thermal ALD of Ru on Ru(0001) using Ru(tmm)(CO)₃ and HCOOH, doses: 10 Pa for 2 s then 100 Pa for 10 s, with 5 s purges, tmm: trimethylenemethane / a mean-field microkinetic model on RPBE//rev-vdW-DF2 (worse than guessing on published processes) (remark: this model missed its lab check; the model has no sink for the precursor's carbon, so any that stays limits growth; no growth of Ru, with solid C favoured; that may be false, as this functional puts deposition too far uphill) / net Ru deposition per ALD cycle at 100 °C: 0.00 atoms/nm² / net Ru deposition per ALD cycle at 200 °C: 0.00 atoms/nm² / net Ru deposition per ALD cycle at 300 °C: 0.00 atoms/nm²